First-principles data

According to CCSD(T) embedded in RPA+, gold interstitial migration in 3C-SiC (q = +1) (remark: this method missed its lab check) has a 3D migration barrier of 1.81 eV.